Simulation summary

Formula; Symmetry; Theory; Remark; Pugh's ratio B/G; Longitudinal speed of sound [km s⁻¹]; Transverse acoustic velocity [km s⁻¹]; Debye velocity [km s⁻¹]; ΘD [K]; κ_min [W/m-K]
C30H32N2O2S2Si2; P-1; r2SCAN+rVV10; -; 3.08; 3.51; 1.67; 1.88; 256; 0.80
La1 P5 Y4; Immm; r2SCAN meta-GGA; metallic, and in good metals electrons carry most of the heat; 1.45; 6.06; 3.63; 4.02; 415; 0.89